Computed values

| crystal | symmetry | system | theory | remark | E_form [eV atom⁻¹] | expt. |
|---|---|---|---|---|---|---|
| orthorhombic Fe₂Pd₆V | Fmmm | - | DFT-r2SCAN | doubtful | -0.2 | - |
| monoclinic AgCuSb₆Si₄ | Cm | - | vdW-DF-cx | doubtful: it includes the strain energy of another functional's geometry | 0.2 | - |
| orthorhombic CoNi₅Pt₂ | Cmmm | - | DFT-PBEsol | - | -0.1 | - |
| Ti6IrBi | Pm-3 | - | DFT-r2SCAN | - | -0.4 | - |
| cubic Nb₁₅Sn | Pm3̄m | - | OFR2 | doubtful: it includes the strain energy of another functional's geometry | 0.0 | - |
| orthorhombic CoNiRu₂Si₄Sr₄ | Aem2 | - | DFT-HSE06 | doubtful: it includes the strain energy of another functional's geometry | -0.5 | - |
| HfAuNi4 | F-43m | - | RPA@PBEsol | doubtful: it includes the strain energy of another functional's geometry | -0.4 | - |
| monoclinic FeTaTe₃ | P2₁/m | FM state | rev-vdW-DF2 | - | -0.2 | - |
| monoclinic ordered ScAl₀.₅In₀.₅Se₃ | Cm | - | rev-vdW-DF2 | - | -1.1 | - |
| tetragonal AuCdGe₂Sr | I4̄m2 | - | TM | doubtful: it includes the strain energy of another functional's geometry | -0.4 | - |
| tetragonal CrLi₂O₄Pb | I4̄2m | - | RPA@r²SCAN | - | -1.9 | - |
| monoclinic Ag₂SbSnTe₄ | P2/m | - | AM05 | doubtful: it includes the strain energy of another functional's geometry | -0.1 | - |
| Sc2InS | R3m | - | r²SCAN+rVV10 | doubtful: it includes the strain energy of another functional's geometry | -1.3 | - |
| tetragonal ordered Sn₀.₂₅Ge₀.₇₅Se | I4/mmm | - | PET-OMat-S (machine-learned potential) | - | -0.2 | - |
| rhombohedral Ag₆Co | R3̄m | - | OFR2 | doubtful: it includes the strain energy of another functional's geometry | 0.3 | - |
| orthorhombic Bi₂NaO₁₂Ti₄Tl | Amm2 | - | DFT-r2SCAN | - | -2.6 | - |
| hexagonal CrH₆InSn | P6̄m2 | - | rVV10 | - | 0.3 | - |
| orthorhombic CaInSn₄ | Immm | - | DFT-r2SCAN | - | -0.2 | - |
| orthorhombic ordered Sn₀.₂Si₀.₈ | Imm2 | - | TPSS | doubtful: it includes the strain energy of another functional's geometry | 0.1 | - |
| orthorhombic Cl₃OP | Pmn2₁ | - | r²SCAN+D4 | doubtful: it includes the strain energy of another functional's geometry | -1.2 | Cl3OP (phase not stated): formation enthalpy = -628.9 kJ/mol (298 K) |
| tetragonal ordered CdSn₀.₅Si₀.₅As₂ | I4̄2m | - | DFT-HSE06 | doubtful: it includes the strain energy of another functional's geometry | -0.2 | - |
| C10H8BF2N2 | P-1 | - | rVV10 | - | -0.4 | - |
| LiGaSe2 | Ibam | - | PET-OMat-S+D3(BJ) (machine-learned potential) | - | -0.8 | - |
| monoclinic MoSSe₃Sn | Pm | - | DFT-HSE06 | doubtful: it includes the strain energy of another functional's geometry | -0.3 | - |